Computed values

[r2SCAN meta-GGA] trigonal FeRhIr [P3m1, no. 156]: nearest neighbours (Fe–Rh) = 2.59 Å, nearest neighbours (Fe–Ir) = 2.60 Å
[r2SCAN meta-GGA] orthorhombic Y₄Ni₃Ir [Pmm2, no. 25]: nearest neighbours (Ni–Ni) = 2.44 Å, nearest neighbours (Ni–Ir) = 2.57 Å, nearest neighbours (Y–Ni) = 2.87 Å, nearest neighbours (Y–Ir) = 2.90 Å
[r²SCAN+rVV10] As2S3 [R-3m]: nearest neighbours (As–S) = 2.48 Å
[r2SCAN meta-GGA] orthorhombic Pd₅Pt₂Cu [Immm, no. 71]: nearest neighbours (Pd–Cu) = 2.74 Å, nearest neighbours (Pd–Pd) = 2.74 Å, nearest neighbours (Pd–Pt) = 2.74 Å
[r2SCAN meta-GGA] monoclinic FeGe₂ [C2/m, no. 12]: nearest neighbours (Fe–Ge) = 2.41 Å
[r2SCAN meta-GGA] tetragonal Nb₂MoCo [P4/mmm, no. 123]: nearest neighbours (Nb–Co) = 2.72 Å, nearest neighbours (Nb–Mo) = 2.75 Å
[r²SCAN+U] Li2VCl4 [Cmmm]: nearest neighbours (V–Cl) = 2.49 Å, nearest neighbours (Li–Cl) = 2.56 Å
[r2SCAN meta-GGA] tetragonal Ti₂Mo₂Ni [I4/mmm, no. 139]: nearest neighbours (Ti–Ni) = 2.63 Å, nearest neighbours (Mo–Mo) = 2.67 Å